First-principles data

Task: estimate the vdW-DF3-opt1 result for Ga3AgP2Se2 [P-4m2].
Answer: mean electron effective mass 0.06 m_e

Task: estimate the r2SCAN+rVV10 result for HgPb3Te4 [R3m].
Answer: mean electron effective mass 0.12 m_e

Q: What does SCAN give for ScFrTe2 [P6_3/mmc]?
A: The mean electron effective mass is 0.59 m_e.

Q: What does GGA-PBEsol give for NbGaO4 [I-4] (remark: doubtful)?
A: The mean electron effective mass is 0.89 m_e.

Task: estimate the GGA-PBEsol result for ZnSc2GeO6 [R3].
Answer: mean electron effective mass 0.50 m_e

Task: estimate the EV93 result for In2NaBr3 [Immm].
Answer: mean electron effective mass 0.50 m_e

Q: What does GGA-PBEsol give for Na4HCl2Br [P2/m]?
A: The mean electron effective mass is 0.56 m_e.

Task: estimate the r²SCAN result for FeCa2O3 [Immm] (remark: not the ground state).
Answer: mean electron effective mass 1.36 m_e

Q: What does optPBE-vdW give for BiTeF [P6_3mc] (remark: doubtful)?
A: The mean electron effective mass is 0.29 m_e.

Q: What does mTASK give for KMg4As3 [R-3m]?
A: The mean electron effective mass is 0.37 m_e.

Task: estimate the GGA-PBEsol result for Ca2P2O7 [C2/m].
Answer: mean electron effective mass 0.51 m_e

Q: What does AK13 give for AlGaSb2O8 [P2]?
A: The mean electron effective mass is 0.32 m_e.

Task: estimate the HSE12s result for TlRbCs3Br5 [P1] (remark: doubtful).
Answer: mean electron effective mass 0.73 m_e

Q: What does GGA-PBEsol give for AuGeAs [R3m] (remark: doubtful: the gap is so narrow that the bands may be inverted)?
A: The mean electron effective mass is 0.16 m_e.

Task: estimate the r2SCAN+D4 result for CaCsCO3F [P-6m2].
Answer: mean electron effective mass 0.52 m_e

Task: estimate the GGA-PBEsol result for Zn3MgS2Te2 [Amm2].
Answer: mean electron effective mass 0.14 m_e

Task: estimate the r²SCAN result for AuCu2Na3C6 [C2/m].
Answer: mean electron effective mass 0.31 m_e

Q: What does SCAN+rVV10 give for Au2BeBr4 [I-42m]?
A: The mean electron effective mass is 0.24 m_e.

Task: estimate the GGA-PBEsol result for Li3H3I2ClBr3 [Cm].
Answer: mean electron effective mass 0.41 m_e

Task: estimate the r²SCAN result for ScRbTe2 [P6_3/mmc].
Answer: mean electron effective mass 0.68 m_e

Q: What does GGA-PBEsol give for Al2Ga2InN5 [R3m]?
A: The mean electron effective mass is 0.18 m_e.

Q: What does optB86b-vdW give for TlRbKI3 [C2/c] (remark: doubtful)?
A: The mean electron effective mass is 0.45 m_e.

Task: estimate the LAK result for ordered Sr0.5Ca0.5O [R-3m].
Answer: mean electron effective mass 0.55 m_e

Q: What does TASK give for TlY2RbSe4 [P-6m2]?
A: The mean electron effective mass is 0.77 m_e.